Computed values

compound & space group & method & square-wire resistivity ρ (w = 8 nm, T = 300 K, SOC included) [μΩ cm] \\
\hline
Hf3BeB5 & P-62m & DFT-PBEsol & 22.3 \\